Computed values

r²SCAN run on SiGe–a-Zr0.7Si0.3O2 interface (remark: a learned potential made the glass; this method failed its lab check) finished: density of the dielectric = 4.330 g/cm^3, optical dielectric constant of the insulator = 3.728
r2SCAN+rVV10 run on SrN2O6(100) deposited on MgTiO3(10-14) finished: ideal work of separation = 0.67 J/m2, minimum atom–atom distance between film and substrate = 2.09 angstrom, interface dipole = 0.38 eV